DFT results

TiVN2(100) surface (I41/amd, no. 141)
functional: r2SCAN meta-GGA
surface energy: 1.5 J/m2

BaSb2Te4(110) surface (P21/c, no. 14)
functional: r2SCAN meta-GGA
surface energy: 0.2 J/m2